Zr2Co2Sn (Cmmm), (100) surface, 7.8 Å film
functional: DFT (LDA)
work function: 4.1 eV

Au6In (R-3)
functional: DFT-PBEsol
density of states within about 0.4 eV of the Fermi level: 0.303 states/eV per atom